Calculated properties

Within r2SCAN, a complex of an As vacancy and a Si substitutional on As in gallium arsenide (GaAs) (Cs-symmetric defect, net charge +2) is found to have a mean distance from Si to 4 Ga neighbours (for the defect's Si, 64-site cell, one k-point) of 2.366 Å and a net spin moment of 0 μB.